Calculated properties

a single Ni adatom on bare β-Si3N4(0001)
functional: r²SCAN+rVV10
remark: functionals disagree on its spin; the surface is metastable, as it has a lower form
distance to the nearest N atom (at its lowest site): 1.93 Å
height above the clean surface's outermost atom (at its lowest site): 0.25 Å
Bader charge (at its lowest site): 0.60 e
magnitude of its Hirshfeld spin moment (at its lowest site): 0.90 μB